Simulation summary

Ni₂Pt₂W in C2/m, #12, neutral tungsten monovacancy, 30-atom host supercell | r²SCAN | density of states within about 0.4 eV of the Fermi level 1.065 states/eV per atom
VZr₂Se₆, neutral antisite zirconium on the vanadium sublattice in a sheet, relative to the pure elements, supercell of 36 atoms | r2SCAN+D3(BJ)-ATM (remark: doubtful: it includes the strain energy of another functional's geometry) | formation energy -2.6 eV
(11-20) Ga₂Ce surface in P6/mmm, #191, 4.2 Å slab | BLYP+SOC | density of states within about 0.2 eV of the Fermi level 2.588 states/eV per atom | largest spin moment on one atom 1.007 μB | largest orbital moment on one atom, in size 0.498 μB
TiZr₂HfS₈ in Pm, #6, ultrathin sheet, 2-layer slab | rVV10 | hole mass (harmonic mean over directions) 0.254 m_e
InAg₂Mg in Fm-3m, #225 | PET-OMat-S (machine-learned potential) | formation energy -0.2 eV per atom
ZnCd₄S₅, thin film exposing the (010) face, ≈10-Å-thick layer, film plane {110} in the underlying cubic frame, outermost S exchanged for Se | HSE | ionization energy 6.2 eV
(100) MnPdLaGe₂ surface in I-4m2, #119, 4.2 Å slab | LDA+SOC | work function 4.0 eV
Ag₄GeSb₃Te₈ in R-3m, #166 | LDA | bulk modulus 67 GPa
VAu₃Se₄ in P-43m, #215, chlorine-for-selenium substitution, 1 out of 16 | r²SCAN (remark: doubtful: the run may have ended in a false, metastable or unconverged electronic or spin state) | net spin moment of the cell 1.046 μB | largest spin moment on one atom 1.358 μB
(010) NiZr₂Si₂ surface in C2/m, #12, 7.7 Å slab | GGA-PBEsol | surface energy 2.5 J/m²
(10-10) YLaO₂ surface in R-3m, #166, 11.0 Å slab | MACE-MPA-0 (machine-learned potential) | surface energy 0.5 J/m²
ZnCuScMg in F-43m, #216, neutral antisite zinc on the scandium sublattice, 32-atom host supercell | HSE | density of states within about 0.4 eV of the Fermi level 0.426 states/eV per atom
MoTaTe₄, bismuth-for-tellurium substitution (site 2 of 4) in a sheet, 1 out of 24 | HSEsol | density of states within about 0.4 eV of the Fermi level 0.266 states/eV per atom
Sc3Zr3MnSb2 in P-62m | HSE | bulk modulus 82 GPa
AuNb₈ in I4/mmm, #139 | SOGGA | density of states within about 0.2 eV of the Fermi level 0.889 states/eV per atom
In₃Te₄ in R-3m, #166, palladium-for-indium substitution (site 1 of 2), 1 out of 12 | r2SCAN+rVV10 | lattice constant a 4.240 Å | lattice constant c 40.81 Å | mean distance from the doped site to its 6 nearest neighbours 2.807 Å | change in volume per atom -2.150 %